Computed values

| Compound | Symmetry | System | Method | Electronic density of states near the Fermi level (within about 0.2 eV) [states/eV per atom] |
|---|---|---|---|---|
| Rh2 Ta3 V3 | R32, No. 155 | - | r2SCAN | 0.652 |
| Au1 Cu1 Hf1 In1(1 1 0) surface | F-43m, No. 216 | 6.9 Å film | optB88-vdW | 0.733 |